Calculated properties

With PBEsol+DMFT, we obtain for N substituting for S (N(S)) (next to 1 Cu and 3 Ti) in Cu2Ti3CrS8 (copper titanium chromium sulfide) in #166 (1 in every 16 substituted) (remark: not the ground state) a largest lasting moment of a d shell in the paramagnet of 3.126 μB and a largest instantaneous moment of a d shell of 3.362 μB. Calculations on S3SbSc4 in #194 with r2SCAN meta-GGA yield a density of states within about 0.4 eV of the Fermi level of 0.469 states/eV per atom. Calculations on LaY2Lu3N6 (lanthanum yttrium lutetium nitride) in #12 with PET-MAD-S 1.6 (machine-learned potential) yield a shear modulus (Hill average) of 121.5 GPa, a Young's modulus (Hill average) of 286.4 GPa, a highest zone-centre vibration of the computed cell of 572.9 cm⁻¹, a Poisson's ratio (Hill average) of 0.179, a longitudinal speed of sound in a polycrystal of 5.932 km/s and a transverse speed of sound in a polycrystal of 3.710 km/s. With r2SCAN meta-GGA, we obtain for B substituting for Be (B(Be)) in BeCdSe2 (beryllium cadmium selenide) in #31 (1 in every 8 substituted) a substitution energy of 4.0 eV. Calculations on Cl substituting for S (Cl(S)) in a sheet of SrS2O6 (strontium dithionate) (dopant: Cl, 7.14%) with r2SCAN meta-GGA (remark: doubtful) yield a calculated widest gap near the Fermi level of 2.583 eV. Calculations on a neutral missing Pd atom (v(Pd)) (site 3 of 3) in Pd3NiGe4 (palladium nickel germanide) in #6 (32-atom supercell) with DFT (PBEsol) yield a density of states within about 0.4 eV of the Fermi level of 0.311 states/eV per atom. Calculations on a neutral missing Ga atom (v(Ga)) in Rh-Pt-Ga compound Rh6PtGa in #12 (32-atom simulation cell, with respect to the elemental phases) with HSE06 hybrid DFT (remark: doubtful: it includes the strain energy of another functional's geometry) yield a formation energy of 3.7 eV. With r2SCAN meta-GGA, we obtain for Sr3CoC3P3 in P63/m a formation energy of -0.3 eV/atom. With r2SCAN meta-GGA, we obtain for a neutral P-on-Ga antisite (P(Ga)) (site 4 of 4) in Al2Ga4N5P in #8 (36-atom supercell) a calculated widest gap near the Fermi level of 0.647 eV and a calculated gap between filled and empty levels of 0.647 eV. Calculations on Mg substituting for Bi (Mg(Bi)) in rhombohedral double perovskite Ba2BiO6Ta (1 in every 4 substituted) with r2SCAN meta-GGA (remark: doubtful) yield a substitution energy of -2.9 eV. With HISS, we obtain for the (110) facet of HNZr in #216 (7.0 Å thick film) a calculated band gap of 3.0 eV. With r2SCAN-L, we obtain for a neutral Se vacancy (site 2 of 3) in a sheet of WMoSSe3 (36-atom cell) (remark: doubtful) an electron affinity of 4.5 eV. With DFT (PBEsol), we obtain for the (100) surface of Ag2GeSTe2 in Cmc21 (6.5 Å film) a surface energy of 0.2 J/m2. With r2SCAN meta-GGA, we obtain for neutral interstitial P (P(i)) in Al3As4Ga4P3 in #160 (42-atom simulation cell, with respect to the elemental phases) a formation energy of 3.2 eV. Calculations on Ti substituting for Hg (Ti(Hg)) in HgO (mercury oxide) in #154 (1 in every 12 substituted) with HSE06 hybrid DFT (remark: doubtful: it includes the strain energy of another functional's geometry) yield a substitution energy of -6.8 eV. With r2SCAN meta-GGA, we obtain for a neutral In vacancy (site 7 of 8) in In8N5As3 in P3m1 (48-atom cell) (remark: doubtful) a density of states within about 0.4 eV of the Fermi level of 0.164 states/eV per atom. With r2SCAN+D3(BJ)-ATM, we obtain for the (110) facet of ordered AlP0.5As0.5 in #122 (7.9 Å thick film) an ionization potential of 5.8 eV. With PET-MAD-S 1.6 (machine-learned potential), we obtain for Ti2Nb3MoSi2 (titanium niobium molybdenum silicide) in #5 a bulk modulus of 152 GPa. With HSE06 hybrid DFT, we obtain for the (111) facet of Co8N (cobalt nitride) in #225 (12.3 Å thick film) (remark: doubtful: the cells may be in different spin or electronic states, so their differences needn't come from the stated change) a magnetic moment of 1.6 μB/atom. Calculations on a film, in (110) orientation, of Hf-Ru-Zn compound Hf3RuZn2 (≈9 Å thick, Ru → Os substitution at the outermost Ru sites) with DFT (PBEsol) yield a mean distance to the nearest neighbour of 2.736 Å, a height between the outermost atoms of 7.023 Å and a distance from a replaced site to the nearest atom of the rest of the film of 2.631 Å. Calculations on Cd substituting for Au (Cd(Au)) in Ca-Au-In compound CaAu2In in #225 (1 in every 16 substituted) with r2SCAN+SOC yield a density of states within about 0.4 eV of the Fermi level of 0.356 states/eV per atom. Calculations on the (10-11) facet of Sr-Pt-Pd compound Sr6Pt2Pd in #162 (14.1 Å thick film) with HSE06 hybrid DFT yield a calculated band gap of 0.0 eV. With r2SCAN-L, we obtain for a neutral missing Sr atom (v(Sr)) in Sr-Mg-Cu compound SrMgCu2 in #194 (32-atom simulation cell, with respect to the elemental phases) (remark: doubtful: it includes the strain energy of another functional's geometry) a formation energy of 2.4 eV. With r2SCAN+SOC, we obtain for SrLaCuSe3 (strontium lanthanum copper selenide) in #11 (remark: doubtful: it includes the strain energy of another functional's geometry) a formation energy of -1.8 eV/atom.